Computed values

| formula | symmetry | system | method | result |
|---|---|---|---|---|
| Mg2ZnO3(010) slab | Cmmm, orthorhombic | 12.7 Å thick | hybrid DFT (HSE06) | mean NN distance 2.103 Å; film thickness measured between the outermost atomic centers 10.60 Å; minimum nearest-neighbour distance 2.086 Å |
| La2STe2 | Cmc21 | - | DFT (r2SCAN) | formation energy per atom -2.09 eV per atom |
| Ba3Pd2Ge4 | C2/m | (110) surface, 4.0 Å film | HSE12s | calculated Eg 0.16 eV |
| Cr3Mo3Ge2 | R32, rhombohedral | - | DFT-PBEsol | formation energy per atom -0.15 eV per atom |
| Ru5Rh | P-6m2 | (11-20) surface, 8.1 Å film | optB88-vdW | density of electronic states g(E) within roughly 0.2 eV on either side of the Fermi level 1.493 states/eV per atom |
| SrPdP | I41md | (100) surface, 10.5 Å film | DFT-PBEsol | electron work function 3.31 eV |
| Pd13Ni2 | P-1, triclinic | - | hybrid DFT (HSE06) | density of electronic states g(E) within roughly 0.4 eV on either side of the Fermi level 0.571 states/eV per atom; spin polarisation in the vicinity of the Fermi level -60.69 %; largest atomic spin magnetic moment 1.530 μB |
| InGa6AlN8 | F-43m, cubic | neutral native Ga interstitial, supercell size: 32 atoms | hybrid DFT (HSE06) | calculated widest band gap in the vicinity of the Fermi level 1.273 eV; calculated energy of the lowest unoccupied state relative to the highest occupied state 0.000 eV |
| ScAg2GaS4 | I-4, tetragonal | - | DFT (r2SCAN) | calculated widest band gap in the vicinity of the Fermi level 2.055 eV; calculated energy of the lowest unoccupied state relative to the highest occupied state 2.055 eV |
| WRuNi2(100) slab | I4/mmm, tetragonal | 3.6 Å thick | DFT (r2SCAN) | γ_surf 2.74 J m-2 |
| CoAg2Cu | Cm | Zn substituting for Cu, 1 in 9 | BEEF-vdW | density of electronic states g(E) within roughly 0.4 eV on either side of the Fermi level 0.702 states/eV per atom; spin polarisation in the vicinity of the Fermi level -58.00 %; M_tot per cell 14.65 μB; largest atomic spin magnetic moment 1.762 μB |
| MgCdHgS3 | - | (010)-oriented film, ~8 Å thick ({100} of the parent tetragonal lattice) | HISS | calculated Eg 2.91 eV |
| Ti3Rh | Cmcm, orthorhombic | Nb on the Ti site (site 1 of 2), 1/24 substitution | DFT-PBEsol | density of electronic states g(E) within roughly 0.4 eV on either side of the Fermi level 1.026 states/eV per atom |
| LaInZnTeSe2 | Pm, monoclinic | - | DFT-PBEsol | compression modulus 25 GPa |
| Cu2GeTe3 | Cm | Pd substituting for Cu, 1 in 10 | SG4 | density of electronic states g(E) within roughly 0.4 eV on either side of the Fermi level 0.290 states/eV per atom |
| K4AuCuP2 | C2/m, monoclinic | - | DFT (r2SCAN) | hole conductivity effective mass (directional harmonic mean) 1.764 m_0; modulus of rigidity (Hill average) 13.06 GPa; E_Hill 33.66 GPa; VRH Poisson's ratio 0.289; longitudinal wave velocity of the polycrystalline aggregate 3.443 km s⁻¹; transverse sound velocity vt of the polycrystalline aggregate 1.877 km s⁻¹ |